DFT results

At the hybrid DFT (HSE06) level, the F-decorated V_O near the interface between the (001) face of monoclinic HfO$_2$ and amorphous SiO$_2$ (0.6 angstroms inside the SiO$_2$ (amorphous) from interface 1) (remark: one site in one model; this method missed its lab check) shows an isotropic HFCC (177Hf) of the atom with the largest spin population, charge state 0 of -34.3 MHz.